Simulation summary

HSE06 ΔSCF predicts that the mean line of the regular Hf atoms inside the amorphous HfO2 in a stack of bilayer of a-HfO2 on top of a-In3GaZn2O8 (remark: one small model of the interface) has a Hf 4f binding-energy shift from gaseous HfF4, with the solid referenced to the VBM of amorphous In3GaZn2O8 and the gas to the vacuum level of -11.35 eV.
CCSD(T)//ωB97X-D3(BJ) predicts that the gas-phase reaction CH3CH2SH + Si(O)(OSiH3)2 → Si(OH)(OSiH3)2(SCH2CH3) (second reactant: a molecular model of a silanone, which is an Si=O; surface modeled: silica) (remark: not checked against measurements) has a ΔH of reaction at 298 K of -243.4 kJ/mol.
r2SCAN gives an In atom (bonded to 5 O at 2.07 to 2.33 Å) (the lower in coupling of 2 such) in a-InGaZnO4 obtained at a quenching rate of 270 K ps⁻¹ (defect-free, quenched sample 4) (remark: such values missed their lab check, which had only other elements; a learned potential made the glass) a ¹¹⁵In NQCC (C_Q) of 151 MHz and an electric field gradient asymmetry parameter of 0.83.
r2SCAN molecular dynamics gives one impact of a neutral 5 eV Ar atom on graphite(0001) surface (incident at 45° from the normal, on a line that passes 1.90 Å from C at the top and 0.92 Å from C at the top, slab at 0 K, at the moment of the greatest force on the projectile) (remark: the total energy wasn't well conserved; one trajectory, not a mean) a projectile's kinetic energy of 2.76 eV.
PBEsol gives Sn_6/ML-MoS2 (ML = monolayer) (lowest form found, unreacted with the surface) (remark: the same calculation in r2SCAN+rVV10 missed its lab check; the program warned about an electronic state) an E_bind per atom, free-atom reference (positive = stable) of 2.97 eV.
r2SCAN+rVV10//rev-vdW-DF2 gives HCHO* → HCO* + H* on Pt(111) (remark: not checked against measurements) a reaction energy at infinite separation of the adsorbed species of -0.68 eV.
PBE0-D3(BJ) on r2SCAN+rVV10 geometries predicts that one He atom in non-crystalline Ga2O3 (at one cell's lowest site, centred 2.3 Å from the nearest atom of the undisturbed glass, closest contact He to O 2.38 Å) (remark: not checked against measurements; a learned potential made the glass) has a ΔE_sol (free gas → dissolved state, negative if exothermic) of 0.19 eV.
HSE06 predicts that the V_Al defect in alpha-alumina (in its lowest form at each charge) (remark: the supercell may bias an open shell's anisotropy; not checked against measurements) has a hydrostatic strain-induced shift in formation energy for charge state q = -2 at ΔV/V = -1.5%, with E_F at the valence band maximum of 118 meV, a hydrostatic strain-induced shift in formation energy for charge state q = -2 at ΔV/V = +1.5%, with E_F at the valence band maximum of -133 meV, a formation energy at -2% (001) biaxial strain relative to the unstrained crystal, charge state -2, Fermi level at the valence band maximum of -59 meV, a formation energy at +2% (001) biaxial strain relative to the unstrained crystal, charge state -2, Fermi level at the valence band maximum of -508 meV, a ΔE_form (-1% strain, uniaxial stress ∥ [100], q = -2, E_F at VBM, most stable orientation) of -20 meV and a ΔE_form (+1% strain, uniaxial stress ∥ [100], q = -2, E_F at VBM, most stable orientation) of -98 meV.
HISS + one-dimensional multiphonon theory with HSE06 coupling predicts that the Zn_Si defect in β-silicon nitride [P63/m] (net spin 1 μB at charge -1 and 0 μB at charge -2) (remark: from an extrapolated curve; near or past the s-wave limit, so it only shows fast capture; such values missed their lab check badly, and real capture can be far faster) has a hole trapping cross-section at 300 K, direct multiphonon mechanism, trap charge -2 before capture of 1.9e-15 cm².
DD-PBE0 on HSE06 geometries gives a V_Si-Al_Si pair in diamond cubic silicon [Fd-3m] (charge 0, spin 1/2, about C2h symmetry, nucleus: Al with 6 Si at 2.75 to 2.80 Å, part of the defect, 2.75 Å from the atom with the most spin) (remark: sensitive to the k-mesh) a ²⁷Al quadrupolar coupling constant of 1.98 MHz and a Voronoi atomic spin population ρ of 0.020 electrons.
HSE06 gives an O atom (bonded to 2 Si at 1.62 to 1.65 Å with an angle of 149°; 1.6 Å from the defect's centre; 0.3 Å into the Si from the interface) at a regular Si-Si bond with added 2 F (charge 0; 0.6 Å into the Si from the interface) in a stack of SiO2/Si(001) (model 3) (remark: one small model of the interface; atoms move off their sites) an oxygen partial atomic charge (IAO scheme, ground state) of -0.88 e.
r2SCAN+rVV10 predicts that H2O adsorbed on a full inhibitor layer of butanethiol (bound by BuSH + OH* → C4H9S* + H2O; 4.1 per nm²) on amorphous WO3 with 4.1 × 10¹⁴ OH/cm² (model of W native oxide) (1.46 nm² cell) (remark: one patch of a glass that a learned potential made) has a Δμ per cell on adsorption (positive for positive end outward) of -0.18 e Å, an adsorption-energy ZPE correction of 0.07 eV and a harmonic-limit adsorption entropy at 250 °C, 1 bar of -120 J/(mol K).
detailed balance with unit sticking on r2SCAN+rVV10//rev-vdW-DF2 predicts that the cyclic adsorbate CH2CH2CH2CHCH on the silicon-terminated (011) facet of RhSi (MnP-type phase, lattice constants b < a < c) (remark: the same calculation in rev-vdW-DF2 missed its lab check on binding energies) has a desorption rate constant at 200 °C, log10(k/s⁻¹) of 5.8, a desorption rate constant at 300 °C, log10(k/s⁻¹) of 7.9 and a desorption rate constant at 400 °C, log10(k/s⁻¹) of 9.4.
r2SCAN on HSE06 geometries gives a V_N-P_N pair in wurtzite gallium nitride (charge 0, spin 1/2, about Cs symmetry, nucleus: Ga with 2 N at 1.96 Å, 1 P at 2.26 Å and 1 Ga at 2.65 Å, 3.15 Å from the atom with the most spin) (remark: the isotropic part lacks core polarization; in a test radical the isotropic part was over 25% off the all-electron value) a gallium-69 contact hyperfine constant of 1005 MHz and a b(⁶⁹Ga) (axial hf term, A∥ = a + 2b) of 34.2 MHz.
PBEsol ΔSCF on r2SCAN+rVV10 geometries gives an N atom (in H6NSi2; bonded to 2 Si, and to Si of the surface) of reacted trisilylamine (split into H6NSi2 (on Si) and SiH3 (on O)) on amorphous SiO2 after drying, with 1.4 free OH/nm² and exposed, strained Si centers (coverage 0.69 per nm²) (remark: its lab check passed, but had no case like this; one small patch, and a learned potential made the glass; the surface is metastable, as it has a lower form; other products may be lower) a N 1s BE (vs. E_vac of the adsorbate-free surface, one-point calibration to experiment) of 403.69 eV.
ωB97M(2) with measured sublimation enthalpies and rev-vdW-DF2's formation energy of the solid predicts that the reaction Co(CH2CHCH2)(CO)3(g) + 2 SiH4(g) → CoSi2(s) + 3/2 C2H2(g) + 3 CO(g) + 5 H2(g) (remark: the same calculation in ωB97M-V missed its lab check) has a change in enthalpy on reaction, ΔH, at 298 K of 5.02 eV.
PBEsol predicts that polar orthorhombic (Pca21) Hf0.5Zr0.5O2 with Zn on 6.25% of the cation sites and compensating vacancies on 3.12% of the O sites (stress-free, one quasi-random Hf15Zr15Zn2O62 cell, uniform polarization reversal through the tetragonal structure) (remark: the same calculation in r2SCAN+rVV10 missed its lab check; real films switch at far lower fields) has a homogeneous-switching coercive field from the path's steepest slope, forward of 10.2 MV/cm and an intrinsic coercive field for backward switching, from the steepest slope of the energy path of 8.5 MV/cm.
LAK on r2SCAN geometries predicts that an O atom (of a hydroxyl; neighbours Ga at 2.06 Å (which has 5 O), Zn at 2.07 Å (4 O), In at 2.36 Å (5 O); H at 0.976 Å; 0.98 Å from the defect) at an O vacancy holding two H (charge +2; as one H on metal and a hydroxyl; the missing O was bonded to 1 In, 1 Ga and 1 Zn; nearest metals Ga at 2.1 Å, Zn at 2.5 Å, In at 2.7 Å, Zn at 3.3 Å and Ga at 3.5 Å) in amorphous InGaZnO_x (In/Ga/Zn molar ratio 1/3/6) (remark: such values missed their lab check; a learned potential made the glass) has a C_Q(¹⁷O) of -5.87 MHz and an electric field gradient asymmetry parameter of 0.47.
r2SCAN predicts that P trapped at a vacancy of Al in CuAl2 [I4/mcm] (P next to 2 Cu and 4 Al) has a q_Bader(P) of -1.70 e and a P Bader volume of 23.1 Å³.
HSE06-D3(BJ)//r2SCAN+rVV10 gives the ligand transfer F* + Hhfac → hfac* + HF, which hands hfac to a top Mg atom (originally bonded to 5 F) on (110) MgF2 (1.58 nm² cell) (remark: not checked against measurements) an initial-state adsorption energy E_ads (negative values indicate binding) of -1.39 eV and a reaction energy ΔE = E(separated products) − E(separated reactants), lowest-energy surface structure found of -0.56 eV.
rev-vdW-DF2 on r2SCAN+rVV10 geometries gives the reaction Si-Si + H2O → Si-OH + H-Si of one molecule with one Si-Si bond in Si-rich hydrogenated amorphous silicon nitride (a-SiN:H, 13 at.% H, Si52N56H16 supercell) (at one 2.58 Å bond picked as typical, with the attacked Si bonded to 3 N and 1 Si, and the leaving Si to 3 N and 1 Si at angles of 100°, 117° and 123° to the bond) (remark: not checked against measurements; the glass is a bond-switching model) an E(pre-reaction complex) − E(empty glass) − E(free molecule) of 0.27 eV.
r2SCAN+rVV10 predicts that anatase TiO2 with 2 Gd for Ti and 1 O vacancy in 12 formula units (lowest arrangement found, stress-free) (remark: this method missed its lab check; the rutile cell is partly reconstructed; the rutile cell can't hold a distortion that may lower it; the anatase cell is partly reconstructed; these methods wrongly put other TiO2 phases below rutile) has an E − E_rutile of -64.1 meV per formula unit.
r2SCAN predicts that the Ru_i defect in monoclinic hafnium oxide (net spin 2 μB at charge +2 and 1 μB at charge +1) (remark: the spin is unsure; such energies were too low in their lab check) has a vertical emission energy for radiative electron capture at charge state +2 of 1.79 eV and a vertical photoionization energy for electron emission from charge state +1 of 3.42 eV.
LC-ωPBE-D3(BJ)/SMD//B3LYP-D4 with no outer waters and a literature proton hydration energy gives the aqueous equilibrium [CrO3Cl]⁻ + Cl⁻ + H⁺ ⇌ [CrO2Cl2(OH)]⁻ (remark: not checked against measurements, and ωB97M-V/SMD's mean absolute error on binding constants is 8.1 log units) a log10 equilibrium constant (25 °C) of -7.9.